Calculated properties

With scalar-relativistic r²SCAN, we obtain for an isolated pair of neutral F and Ar atoms (lowest electronic state found, positive if the Ar end is positive) a dipole moment (0.8 Å apart) of -1.00 D, a dipole moment (0.9 Å apart) of -0.85 D, a dipole moment (1 Å apart) of -0.63 D, a dipole moment (1.1 Å apart) of -0.56 D, a dipole moment (1.2 Å apart) of -0.65 D and a dipole moment (1.3 Å apart) of -0.36 D.

Calculations on gaseous [InMe2(NH2)]2 with PBE0-D3(BJ) yield a dipole moment of 0.20 D, a HOMO energy of -6.90 eV, a calculated HOMO-LUMO gap of 6.27 eV, a zero-point energy of 512.6 kJ/mol, a standard entropy at 298 K of 538 J/(mol K) and a harmonic wavenumber of the strongest infrared band of 762 cm-1.

With PBE0-D3(BJ), we obtain for gaseous CCl a dipole moment of 1.50 D, a HOMO energy of -6.40 eV, a calculated HOMO-LUMO gap of 3.06 eV, a zero-point energy of 5.3 kJ/mol, a standard entropy at 298 K of 224 J/(mol K) and a harmonic wavenumber of the strongest infrared band of 887 cm-1.

With scalar-relativistic r²SCAN, we obtain for an isolated neutral Cr–Mo atom pair (lowest electronic state found, positive when Mo carries the partial positive charge) a dipole moment (0.25 Å apart) of 4.80 D, a dipole moment (0.3 Å apart) of 2.52 D, a dipole moment (0.35 Å apart) of 1.95 D, a dipole moment (0.4 Å apart) of 0.35 D, a dipole moment (0.45 Å apart) of -1.30 D and a dipole moment (0.5 Å apart) of -2.92 D.

With PBE0-D3(BJ), we obtain for gaseous ZnMe(dmp) (dmp: 3-dimethylaminopropyl) a dipole moment of 2.69 D, a HOMO energy of -6.25 eV, a calculated HOMO-LUMO gap of 5.94 eV, a zero-point energy of 531.9 kJ/mol, a standard entropy at 298 K of 438 J/(mol K) and a harmonic wavenumber of the strongest infrared band of 2985 cm-1.

Calculations on gaseous LaCp2(NEt2) with PBE0-D3(BJ) yield a dipole moment of 1.01 D, a HOMO energy of -5.36 eV, a calculated HOMO-LUMO gap of 4.42 eV, a zero-point energy of 795.8 kJ/mol, a standard entropy at 298 K of 576 J/(mol K) and a harmonic wavenumber of the strongest infrared band of 2924 cm-1.

Calculations on gaseous GeHFCl (name: chlorofluorogermyl radical) with ωB97M-V without VV10//ωB97X-D3(BJ) yield a dipole moment of 2.25 D.

Calculations on gaseous Ga(O2CH) (name: (formato)gallium) with ωB97M-V without VV10//ωB97X-D3(BJ) yield a dipole moment of 0.53 D.

Calculations on gaseous AuCl(PH3) (name: chloro(phosphine)gold) with ωB97M-V without VV10//ωB97X-D3(BJ) yield a dipole moment of 7.55 D.

Calculations on gaseous Hf(vinyl)4 (name: tetravinylhafnium) with ωB97M-V without VV10//ωB97X-D3(BJ) yield a dipole moment of 0.00 D.

With scalar-relativistic r²SCAN, we obtain for an isolated neutral F–S atom pair (lowest electronic state found, positive when S carries the partial positive charge) a dipole moment (0.1 Å apart) of 3.62 D, a dipole moment (0.125 Å apart) of 3.14 D, a dipole moment (0.15 Å apart) of 2.65 D, a dipole moment (0.2 Å apart) of 1.93 D, a dipole moment (0.25 Å apart) of 1.56 D and a dipole moment (0.3 Å apart) of 1.42 D.

Calculations on an isolated neutral Cu–Nb atom pair (lowest electronic state found, positive when Nb carries the partial positive charge) with scalar-relativistic r²SCAN yield a dipole moment (0.7 Å apart) of 4.04 D, a dipole moment (0.8 Å apart) of 4.51 D, a dipole moment (0.9 Å apart) of 4.84 D, a dipole moment (1 Å apart) of 4.95 D, a dipole moment (1.1 Å apart) of 4.87 D and a dipole moment (1.2 Å apart) of 4.69 D.